Simulation summary

According to r2SCAN+rVV10 with HSE06 band edges, MoTe2(0001) [P6_3/mmc] covered by Ba2TiO4(010) [P2_1/c] has a valence offset (film less substrate) of -0.876 eV and a conduction offset (film less substrate) of 3.68 eV. At the r2SCAN+rVV10 with HSE06 band edges level, Pm-3m RbCaF3(110) on Cc Cu2GeSe3(010), fit 2 shows a valence offset (film less substrate) of -5.09 eV and a conduction offset (film less substrate) of 3.15 eV. At the r2SCAN+rVV10 with HSE06 band edges level, BaSnO3(100) [Pm-3m] covered by K3As(0001) [P6_3/mmc] shows a valence offset (film less substrate) of 2.17 eV and a conduction offset (film less substrate) of 0.310 eV. At the r2SCAN+rVV10 with HSE06 band edges level, SrTiO3(100) [Pm-3m] covered by BaZrO3(100) [Pm-3m] shows a valence offset (film less substrate) of -0.401 eV and a conduction offset (film less substrate) of 0.943 eV. At the r2SCAN+rVV10 with HSE06 band edges level, CdZnTe2(001) [P-4m2] [zincblende (100)] covered by BaO(100) [Fm-3m] shows a valence offset (film less substrate) of -1.48 eV and a conduction offset (film less substrate) of 0.214 eV. At the r2SCAN+rVV10 with HSE06 band edges level, Immm RbO(001) on Pnma LaYO3(001), fit 2 shows a valence offset (film less substrate) of 3.21 eV and a conduction offset (film less substrate) of 0.352 eV. According to r2SCAN+rVV10 with HSE06 band edges, CdS(10-10) [P6_3mc] covered by Cu2MgSiSe4(010) [Pmn2_1] has a valence offset (film less substrate) of 0.599 eV and a conduction offset (film less substrate) of 0.524 eV. According to r2SCAN+rVV10 with HSE06 band edges, Pn-3m Cu2O(110) on Fm-3m PbS(110), fit 2 has a valence offset (film less substrate) of -0.619 eV and a conduction offset (film less substrate) of 0.890 eV.